Simulation summary

| crystal | functional | log10 of the contact resistivity in Ω cm² |
|---|---|---|
| wide model 7 of the a-Ti0.50(Si,Ge)0.50/Si0.5Ge0.5 interface with B_Ge in plane 3 (site 5, first shell of 2 Ge and 2 Si) | a tunnelling model on HSE06+SOC | -9.24 |
| Si/amorphous Ti0.50Si0.50 interface (sample 16) with B in place of Si at site 2 of layer 2 (neighboring atoms: 1 Ti and 3 Si) | a tunnelling model on r2SCAN (our DFT code, on VASP's structure) | -9.11 |
| P for Ge in plane 5 (site 3, with 2 Ge and 2 Si as neighbours) at a contact of amorphous Ti0.50(Si,Ge)0.50 on Si0.5Ge0.5, sample 22 | a tunnelling model on HSE06+SOC | -9.48 |
| Ga_Ge on the film side of the a-Ti0.33(Si,Ge)0.67/Si0.5Ge0.5 contact (sample 3, site 4, neighbors: 3 Ti + 2 Ge + 2 Si) | a tunnelling model on HSE06+SOC | -8.82 |
| selenium atom replacing silicon at film site 5, with 6 titanium and 2 silicon neighbours, in wide sample 4 of an amorphous Ti0.50Si0.50 contact to silicon | a tunnelling model on r2SCAN (VASP, relaxed) | -9.33 |